LAK on r²SCAN geometries gives a Zn atom (bonded to 4 O; 2.94 Å from the defect) at an O vacancy with one H 4.2 Å away (charge -1; as H on metal; the missing O was bonded to 4 Zn; the metals nearest to the vacant site are Zn at 1.5 Å, Zn at 1.7 Å, In at 2.1 Å, Zn at 2.7 Å and Zn at 3.3 Å) in amorphous InGaZnO_x (In/Ga/Zn molar ratio 1/1/4) (remark: such values missed their lab check; a learned potential made the glass; it may ionize in a larger cell; metals trap two of the electrons, and in HSE06 such forms are almost never as stable as charge +1) a quadrupole coupling C_Q of ⁶⁷Zn of -14.8 MHz.
LAK on r²SCAN geometries gives a Zn atom (bonded to 4 O at 1.91 to 2.06 Å) in amorphous InZnO_x (In/Zn = 1/2) (defect-free, quenched sample 4) (remark: such values missed their lab check; a learned potential made the glass) a quadrupole coupling C_Q of ⁶⁷Zn of 24.1 MHz.
r²SCAN with semicore states predicts that a Zn atom (bonded to 4 O at 1.94 to 2.05 Å) in amorphous InZnO_x (In/Zn = 1/3) (defect-free, quenched sample 7) (remark: such values missed their lab check; a learned potential made the glass; the sign means little, as η is near 1) has a quadrupole coupling C_Q of ⁶⁷Zn of -16.6 MHz.
HSE06 on r²SCAN geometries gives a Zn atom (bonded to 4 O; to 3 O without the defect; 2.59 Å from the defect) at interstitial H (charge +1; as a hydroxyl; nearest metals Ga at 2.4 Å, Ga at 2.4 Å, Zn at 2.5 Å, Zn at 2.6 Å and Zn at 2.9 Å) in amorphous Ga-Zn oxide (Ga:Zn = 1:1) (remark: such values missed their lab check; a learned potential made the glass) a quadrupole coupling C_Q of ⁶⁷Zn of 23.9 MHz.
LAK on r²SCAN geometries predicts that a Zn atom (bonded to 4 O; 3.76 Å from the defect) at interstitial H (charge -1; as H on metal; nearest metals In at 1.8 Å, In at 1.9 Å, Zn at 2.9 Å, In at 3.0 Å and In at 3.2 Å) in amorphous In-Zn oxide (In:Zn = 2:1) (remark: such values missed their lab check; a learned potential made the glass; usually not the lowest form at this charge) has a quadrupole coupling C_Q of ⁶⁷Zn of 19.1 MHz.
LAK on r²SCAN geometries gives a Zn atom (bonded to 4 O; 3.73 Å from the defect) at an O vacancy holding two H (charge +2; as one H on metal and a hydroxyl; the missing O was bonded to 2 In and 2 Zn; nearest metals Zn at 1.9 Å, Zn at 1.9 Å, In at 2.6 Å, In at 2.9 Å and Zn at 3.3 Å) in amorphous In-Zn oxide (In:Zn = 1:5) (remark: such values missed their lab check; a learned potential made the glass) a quadrupole coupling C_Q of ⁶⁷Zn of 38.0 MHz.
DFT-r2SCAN gives a Zn atom (bonded to 4 O; 3.35 Å from the defect) at interstitial H (charge -1; as a hydroxyl; nearest metals Ga at 2.5 Å, Ga at 2.5 Å, Ga at 2.6 Å, Ga at 3.0 Å and Ga at 3.1 Å) in amorphous GaZnO_x (Ga/Zn = 2/1) (remark: such values missed their lab check; a learned potential made the glass; metals trap two of the electrons; includes a lasting rearrangement of the glass) a quadrupole coupling C_Q of ⁶⁷Zn of 16.9 MHz and a field-gradient asymmetry η of 0.57.
LAK on r²SCAN geometries gives a Zn atom (bonded to 4 O; 1.77 Å from the defect) at an O vacancy (charge +2; the missing O was bonded to 3 Zn; nearest metals Zn at 1.8 Å, Zn at 1.9 Å, Ga at 3.0 Å, Ga at 3.1 Å and Ga at 3.2 Å) in amorphous GaZnO_x (Ga/Zn = 1/2) (remark: such values missed their lab check; a learned potential made the glass; includes a lasting rearrangement of the glass) a quadrupole coupling C_Q of ⁶⁷Zn of 27.7 MHz.
DFT-r2SCAN gives a Zn atom (bonded to 3 O and 1 H; to 3 O without the defect; 1.73 Å from the defect) at an O vacancy with one H 2.3 Å away (charge -1; as H on metal; the missing O was bonded to 1 In, 1 Ga and 1 Zn; the metals nearest to the vacant site are Ga at 1.6 Å, In at 1.8 Å, Zn at 2.6 Å, Zn at 2.9 Å and Ga at 3.4 Å) in amorphous InGaZnO_x (In/Ga/Zn molar ratio 2/1/1) (remark: such values missed their lab check; a learned potential made the glass; metals trap two of the electrons, and in HSE06 such forms are almost never as stable as charge +1) a quadrupole coupling C_Q of ⁶⁷Zn of -21.0 MHz and a field-gradient asymmetry η of 0.58.
DFT-r2SCAN predicts that a Zn atom (bonded to 4 O; 3.45 Å from the defect) at an O vacancy holding two H (charge 0; as two H on metals; the missing O was bonded to 3 In and 1 Zn; nearest metals Zn at 2.3 Å, In at 2.3 Å, In at 2.4 Å, In at 2.5 Å and In at 3.0 Å) in amorphous InGaZnO_x (In/Ga/Zn molar ratio 1/3/6) (remark: such values missed their lab check; a learned potential made the glass; the sign means little, as η is near 1) has a quadrupole coupling C_Q of ⁶⁷Zn of -19.2 MHz and a field-gradient asymmetry η of 0.97.
LAK on r²SCAN geometries predicts that a Zn atom (bonded to 4 O; 3.71 Å from the defect) at an O vacancy holding one H (charge -1; as H on metal; the missing O was bonded to 1 In and 2 Zn; nearest metals Zn at 1.8 Å, In at 2.4 Å, Zn at 2.4 Å, In at 3.4 Å and Zn at 3.7 Å) in amorphous InZnO_x (In/Zn = 1/1) (remark: such values missed their lab check; a learned potential made the glass; it may ionize in a larger cell; metals trap two of the electrons, and in HSE06 such forms are almost never as stable as charge +1) has a quadrupole coupling C_Q of ⁶⁷Zn of 16.8 MHz.
DFT-r2SCAN predicts that a Zn atom (bonded to 4 O; to 5 O without the defect; 2.40 Å from the defect) at an O vacancy (charge +2; the missing O was bonded to 1 In, 1 Ga and 2 Zn; nearest metals Zn at 2.2 Å, Ga at 2.3 Å, Zn at 2.4 Å, In at 2.6 Å and Zn at 3.4 Å) in amorphous InGaZnO_x (In/Ga/Zn molar ratio 2/1/3) (remark: such values missed their lab check; a learned potential made the glass) has a quadrupole coupling C_Q of ⁶⁷Zn of 35.5 MHz and a field-gradient asymmetry η of 0.51.
HSE06 on r²SCAN geometries gives a Zn atom (bonded to 4 O and 1 H; to 5 O without the defect; 1.77 Å from the defect) at interstitial H (charge -1; as H on metal; nearest metals Zn at 1.8 Å, Zn at 1.8 Å, Zn at 2.5 Å, Zn at 2.7 Å and In at 3.0 Å) in amorphous InGaZnO_x (In/Ga/Zn molar ratio 1/1/2) (remark: such values missed their lab check; a learned potential made the glass; usually not the lowest form at this charge) a quadrupole coupling C_Q of ⁶⁷Zn of 17.8 MHz.
DFT-r2SCAN predicts that a Zn atom (bonded to 4 O; to 5 O without the defect; 2.79 Å from the defect) at an O vacancy (charge +2; the missing O was bonded to 1 In and 2 Zn; nearest metals In at 2.2 Å, Zn at 2.7 Å, Zn at 2.8 Å, Zn at 2.8 Å and Zn at 3.0 Å) in amorphous InGaZnO_x (In/Ga/Zn molar ratio 5/1/6) (remark: such values missed their lab check; a learned potential made the glass; includes a lasting rearrangement of the glass; the sign means little, as η is near 1) has a quadrupole coupling C_Q of ⁶⁷Zn of -26.9 MHz and a field-gradient asymmetry η of 0.92.
DFT-r2SCAN gives a Zn atom (bonded to 4 O; 3.48 Å from the defect) at an O vacancy (charge +2; the missing O was bonded to 1 Ga and 2 Zn; nearest metals Zn at 2.2 Å, Zn at 2.3 Å, Ga at 2.7 Å, Ga at 3.1 Å and Zn at 3.3 Å) in amorphous GaZnO_x (Ga/Zn = 1/5) (remark: such values missed their lab check; a learned potential made the glass; includes a lasting rearrangement of the glass) a quadrupole coupling C_Q of ⁶⁷Zn of -13.0 MHz and a field-gradient asymmetry η of 0.67.
HSE06 on r²SCAN geometries predicts that a Zn atom (neighbours O at 1.97, 2.03 and 2.05 Å; H at 1.62 Å; nearest metal Zn at 2.77 Å; 1.62 Å from the defect) at an O vacancy with one H 2.2 Å away (charge -1; as H on metal; the missing O was bonded to 2 Ga and 1 Zn; the metals nearest to the vacant site are Ga at 1.6 Å, Ga at 1.6 Å, Zn at 2.1 Å, Ga at 3.2 Å and Zn at 3.4 Å) in amorphous phase of InGaZnO₄ (3 K/ps quench) (remark: such values missed their lab check; a learned potential made the glass; metals trap two of the electrons, and in HSE06 such forms are almost never as stable as charge +1) has a quadrupole coupling C_Q of ⁶⁷Zn of -23.1 MHz and a field-gradient asymmetry η of 0.67.
HSE06 on r²SCAN geometries gives a Zn atom (bonded to 4 O; 3.92 Å from the defect) at interstitial H (charge -1; as a hydroxyl; nearest metals Zn at 2.4 Å, In at 2.5 Å, Zn at 2.6 Å, Zn at 3.0 Å and In at 3.0 Å) in amorphous In-Ga-Zn oxide (In:Ga:Zn = 2:1:2) (remark: such values missed their lab check; a learned potential made the glass; it may ionize in a larger cell; metals trap two of the electrons, and in HSE06 such forms are almost never as stable as charge +1; includes a lasting rearrangement of the glass) a quadrupole coupling C_Q of ⁶⁷Zn of 39.4 MHz.
HSE06 on r²SCAN geometries predicts that a Zn atom (neighbours O at 1.85, 1.86, 2.06 and 2.41 Å; nearest metal In at 2.87 Å; 2.63 Å from the defect) at an O vacancy (charge +2; the missing O was bonded to 2 In and 2 Zn; nearest metals Zn at 2.2 Å, In at 2.5 Å, Zn at 2.6 Å, In at 2.7 Å and Zn at 3.6 Å) in amorphous InGaZnO_x (In/Ga/Zn molar ratio 3/1/1) (remark: such values missed their lab check; a learned potential made the glass; the sign means little, as η is near 1) has a quadrupole coupling C_Q of ⁶⁷Zn of -47.5 MHz and a field-gradient asymmetry η of 0.91.
LAK on r²SCAN geometries gives a Zn atom (bonded to 4 O; 3.55 Å from the defect) at an O vacancy holding one H (charge +1; as H on metal; the missing O was bonded to 1 In and 2 Ga; nearest metals Ga at 1.6 Å, In at 2.5 Å, Ga at 2.8 Å, Ga at 2.8 Å and In at 3.2 Å) in amorphous InGaZnO_x (In/Ga/Zn molar ratio 2/3/1) (remark: such values missed their lab check; a learned potential made the glass; includes a lasting rearrangement of the glass) a quadrupole coupling C_Q of ⁶⁷Zn of 36.2 MHz.
HSE06 on r²SCAN geometries predicts that a Zn atom (bonded to 5 O; 2.47 Å from the defect) at interstitial H (charge -1; as a hydroxyl; nearest metals Ga at 2.2 Å, Zn at 2.4 Å, Zn at 2.5 Å, Ga at 2.5 Å and Zn at 2.6 Å) in amorphous InGaZnO_x (In/Ga/Zn molar ratio 1/2/1) (remark: such values missed their lab check; a learned potential made the glass; metals trap two of the electrons, and in HSE06 such forms are almost never as stable as charge +1; includes a lasting rearrangement of the glass) has a quadrupole coupling C_Q of ⁶⁷Zn of 22.2 MHz.